Calculated properties

Compound & Symmetry & Case & Functional & Atomic volume [Å³/atom] \\
\hline
ordered AlAs$_{0.75}$Sb$_{0.25}$ & Amm2 & - & GFN1-xTB (tight binding) & 22.6 \\
Pd$_3$IrPt$_2$Ge$_3$ & Pm & +1.5% biaxial strain in the (010) plane & PBEsol & 15.1 \\